DFT results

Within rVV10+SOC, CaRuAs (P4/nmm, tetragonal) (in the BaRuAs lattice) is found to have an electronic density of states near the Fermi level (within about 0.2 eV) of 0.674 states/eV per atom.

CdHf2Mo (P4/mmm) was studied in DFT (PBEsol), where its electronic density of states near the Fermi level (within about 0.2 eV) equals 0.740 states/eV per atom, its mean Fermi velocity ⟨vF⟩ equals 3.820 10⁵ m/s, its arithmetic mean of the Voigt and Reuss shear moduli equals 50.93 GPa, its E_Hill equals 134.8 GPa, its c11 equals 218.1 GPa and its c12 equals 104.7 GPa.

FeGe2 (I4/mcm) (+1% uniaxial strain along [100]) was studied in DFT (PBEsol) (remark: doubtful: the average over energy may be far from the value at the Fermi level itself, and can even change the other way), where its electronic density of states near the Fermi level (within about 0.2 eV) equals 0.483 states/eV per atom.

Within r2SCAN+SOC, VCrPt6 (P4/mmm, tetragonal) (-1.5% (001) biaxial strain) is found to have an electronic density of states near the Fermi level (within about 0.2 eV) of 0.915 states/eV per atom, a maximum local spin moment of 3.358 μ_B and a largest single-atom μ_orb (magnitude) of 0.092 μ_B.

Within vdW-DF3-opt1, Ta2W3Ni (C2, monoclinic) (at 8 GPa) is found to have an electronic density of states near the Fermi level (within about 0.2 eV) of 0.905 states/eV per atom.

Mn2Co3Au3 (Pmmm, orthorhombic) (in the Mn2Pd3Au3 lattice) was studied in DFT-LDA, where its electronic density of states near the Fermi level (within about 0.2 eV) equals 1.188 states/eV per atom, its spin polarization near the Fermi level equals -62.66 % and its maximum local spin moment equals 3.482 μ_B.

Within DFT (PBEsol), NbIrSi (Imma, orthorhombic) (in the NbNiSi lattice) is found to have an electronic density of states near the Fermi level (within about 0.2 eV) of 0.579 states/eV per atom.

Within DFT-LDA, Ba2FeTaO6 (P4/mmm, tetragonal) (-1.6% (001) biaxial strain) (remark: not the ground state) is found to have an electronic density of states near the Fermi level (within about 0.2 eV) of 0.231 states/eV per atom, a spin polarization near the Fermi level of -51.32 % and a maximum local spin moment of 3.172 μ_B.

Within DFT (PBEsol), Ce2CuRuSi2 (P-4m2) (-1.5% biaxial strain in the (001) plane) (remark: doubtful) is found to have an electronic density of states near the Fermi level (within about 0.2 eV) of 2.257 states/eV per atom.

Mg6Pd2AlGa (Pmm2, orthorhombic) (+1% axial strain in the [010] direction) was studied in DFT (PBEsol), where its electronic density of states near the Fermi level (within about 0.2 eV) equals 0.359 states/eV per atom and its σ_uniaxial (tensile > 0) equals 0.869 GPa.

Within WC, Mn2B (I4/mcm, tetragonal) is found to have an electronic density of states near the Fermi level (within about 0.2 eV) of 0.811 states/eV per atom.

Within HSE06 hybrid DFT, Rh4NiAl5 (P4/mmm, tetragonal) (in the Co4NiAl5 lattice) is found to have an electronic density of states near the Fermi level (within about 0.2 eV) of 0.223 states/eV per atom.

B19 MoIr (Pmma, orthorhombic) was studied in MS0, where its electronic density of states near the Fermi level (within about 0.2 eV) equals 0.645 states/eV per atom and its mean Fermi velocity ⟨vF⟩ equals 5.606 10⁵ m/s.

Within r2SCAN meta-GGA, PtTi4Al5 (P4/m, tetragonal) is found to have an electronic density of states near the Fermi level (within about 0.2 eV) of 0.543 states/eV per atom.

BiTe (F-43m, cubic) was studied in WC (remark: doubtful), where its electronic density of states near the Fermi level (within about 0.2 eV) equals 0.830 states/eV per atom and its mean Fermi velocity ⟨vF⟩ equals 6.212 10⁵ m/s.

TaWNiAl (F-43m, cubic) was studied in r2SCAN meta-GGA, where its electronic density of states near the Fermi level (within about 0.2 eV) equals 0.625 states/eV per atom, its mean Fermi velocity ⟨vF⟩ equals 2.027 10⁵ m/s, its arithmetic mean of the Voigt and Reuss shear moduli equals 67.52 GPa, its E_Hill equals 182.1 GPa, its c11 equals 282.7 GPa and its c12 equals 159.8 GPa.

Within HSE06 hybrid DFT, GeBi2Se2Te2 (R-3m, rhombohedral) (at 2 GPa) is found to have an electronic density of states near the Fermi level (within about 0.2 eV) of 0.398 states/eV per atom.

SnS (P63/mmc) (at 1.5 GPa) was studied in HSE06 hybrid DFT, where its electronic density of states near the Fermi level (within about 0.2 eV) equals 0.158 states/eV per atom and its mean Fermi velocity ⟨vF⟩ equals 7.510 10⁵ m/s.

Within r2SCAN meta-GGA, Ru2CuAl (P2/m) is found to have an electronic density of states near the Fermi level (within about 0.2 eV) of 0.917 states/eV per atom.

Within DFT-LDA, NiBiNO (P4/nmm, tetragonal) (at 12 GPa) is found to have an electronic density of states near the Fermi level (within about 0.2 eV) of 0.256 states/eV per atom.

Y4SnGeSe2 (P2/m) was studied in LAK, where its electronic density of states near the Fermi level (within about 0.2 eV) equals 0.203 states/eV per atom.

Mn3Si (Fm-3m, cubic) (uniaxial ε_[111] = +1%, ε⊥ = 0) was studied in DFT (PBEsol) (remark: doubtful), where its electronic density of states near the Fermi level (within about 0.2 eV) equals 0.958 states/eV per atom, its mean Fermi velocity ⟨vF⟩ equals 1.798 10⁵ m/s, its spin polarization near the Fermi level equals 76.25 %, its maximum local spin moment equals 2.296 μ_B, its magnetocrystalline anisotropy energy E_MCA (positive favors an easy axis) equals -0.003 meV atom⁻¹ and its MAE per unit volume (positive for easy-axis anisotropy) equals -0.040 MJ/m³. Experiment gives unstrained Mn3Si (D0_3, Fm-3m) an ordered moment of 0.19 μB (for Mn, 4.2 K, B/D sites).

Within DFT-LDA, ScH3 (R-3c, rhombohedral) (at 10 GPa) is found to have an electronic density of states near the Fermi level (within about 0.2 eV) of 0.095 states/eV per atom.

Within DFT (PBEsol), Pt3Pd4Sn (C2/m, monoclinic) is found to have an electronic density of states near the Fermi level (within about 0.2 eV) of 1.048 states/eV per atom.

Within r2SCAN meta-GGA, CeFeSi2 (Cmcm, orthorhombic) is found to have an electronic density of states near the Fermi level (within about 0.2 eV) of 1.143 states/eV per atom.

Within DFT-LDA, YGe3 (Cmcm, orthorhombic) is found to have an electronic density of states near the Fermi level (within about 0.2 eV) of 0.326 states/eV per atom.

Within HSE06 hybrid DFT, V2Os (P-3m1, trigonal) is found to have an electronic density of states near the Fermi level (within about 0.2 eV) of 0.371 states/eV per atom and a mean Fermi velocity ⟨vF⟩ of 6.972 10⁵ m/s.

Within vdW-DF-cx, Mn2Mo3Pt2Ni3 (P4/mmm, tetragonal) (+2% (110) biaxial strain) is found to have an electronic density of states near the Fermi level (within about 0.2 eV) of 0.894 states/eV per atom, a spin polarization near the Fermi level of -6.67 % and a maximum local spin moment of 3.263 μ_B.

FePt3 (I4/mmm, tetragonal) was studied in DFT (PBEsol), where its electronic density of states near the Fermi level (within about 0.2 eV) equals 1.106 states/eV per atom, its mean Fermi velocity ⟨vF⟩ equals 2.777 10⁵ m/s, its spin polarization near the Fermi level equals -7.36 %, its maximum local spin moment equals 3.075 μ_B and its atomic orbital magnetic moment (most magnetic element) equals 0.094 μ_B. Experiment gives FePt3 (Cu3Au type, Pm-3m) an ordered moment of 3.3 μB (for Fe, 0 K, saturation moment).

HfAu5Zn4 (P4/mmm) (+2% biaxial strain in the (001) plane) was studied in r2SCAN meta-GGA, where its electronic density of states near the Fermi level (within about 0.2 eV) equals 0.377 states/eV per atom and its average in-plane normal stress (+ tensile, − compressive) equals 1.409 GPa.

Ba2IrCuO6 (I4/m, tetragonal) (+3% (100) biaxial strain) was studied in vdW-DF-C09 (remark: doubtful: a missing or small moment may come from starting with too little spin, or none), where its electronic density of states near the Fermi level (within about 0.2 eV) equals 1.041 states/eV per atom and its maximum local spin moment equals 0.000 μ_B.

NpFe2Si2 (I4/mmm, tetragonal) (+3% (001) biaxial strain) was studied in DFT-LDA, where its electronic density of states near the Fermi level (within about 0.2 eV) equals 2.327 states/eV per atom, its spin polarization near the Fermi level equals 73.64 % and its maximum local spin moment equals 3.132 μ_B.